Within PET-OMat-S (machine-learned potential), hexagonal C₂SnV₄Zn [P6̄m2] is found to have a V/N of 13 A^3/atom. tetragonal As₂NbSn₂Ti [P4mm] (+4.5% biaxial strain parallel to (001)) was studied in DFT (PBEsol), where its V/N equals 21 A^3/atom.